Calculated properties

crystal  system  functional  Voronoi atomic spin population ρ [electrons]
c-Si  Zn_Si–As_Si complex, charge 0, spin 1/2, about Cs symmetry, nucleus: Si with 1 Zn at 2.34 Å and 3 Si at 2.34 Å, 3.96 Å from the atom with the most spin  r²SCAN on HSE06 geometries  0.006